r2SCAN+rVV10 with HSE06 band edges run on P-3m1 SnSe2(0001) on I-42d CuGaSe2(101) finished: hole barrier from SnSe2 into CuGaSe2 = -0.562 eV, electron barrier from CuGaSe2 into SnSe2 = -0.657 eV
r2SCAN+rVV10 with HSE06 band edges run on P4/mmm K2PdCl4(201) on R3m CsGeI3(11-20) finished: hole barrier from K2PdCl4 into CsGeI3 = -2.07 eV, electron barrier from CsGeI3 into K2PdCl4 = -0.0855 eV
r2SCAN+rVV10 run on Y2O3(110) deposited on SnTe(110) finished: work of separation (WoS) = 0.794 J/m^2, shortest nearest-neighbour distance across the interface = 2.10 Å, dipole potential step across the interface = -1.83 eV
r2SCAN+rVV10 run on P4/mbm Nb3B2(100) on P4/mbm Ta3B2(100) finished: work of separation (WoS) = 8.16 J/m^2, shortest nearest-neighbour distance across the interface = 1.88 Å, ΔΦ (Nb3B2 relative to Ta3B2) = 0.923 eV